Calculated properties

## bare Cu(111), surface Cu atom (bonded to 9 Cu, and to O of the adsorbate; 0.1 Å above the adsorbate-free surface's top heavy atom; one of 2 alike) beside reacted SO2Cl2 (split into O2S (on Cu) and 2 × Cl (on Cu)), coverage 1.14 per nm²
r2SCAN ΔSCF on r2SCAN+rVV10 geometries results
remark: its lab check passed, but had no case like this; other products may be lower
BE(Cu 2p3/2) relative to the Fermi edge with single-line experimental calibration: 932.54 eV
binding energy offset of the copper 2p3/2 photoemission peak from the substrate's own peak: -0.27 eV
ΔBE_initial(Cu 2p3/2) vs. substrate peak: -0.28 eV
final-state contribution to the Cu 2p3/2 core-level shift relative to the substrate peak: 0.01 eV